intermetallic Y3Ir2Cu (space group P4/mmm) was studied in MACE-MPA-0 (machine-learned potential), where its VRH shear modulus G equals 34.72 GPa, its modulus of elasticity (Hill average) equals 93.46 GPa, its C11 equals 137.6 GPa, its C12 equals 89.25 GPa, its C13 equals 81.64 GPa and its C33 equals 130.4 GPa. CdGeTeO6 (space group P312) was studied in GGA-PBEsol, where its VRH shear modulus G equals 55.14 GPa, its modulus of elasticity (Hill average) equals 145.0 GPa, its C11 equals 284.5 GPa, its C12 equals 136.0 GPa and its C13 equals 70.99 GPa.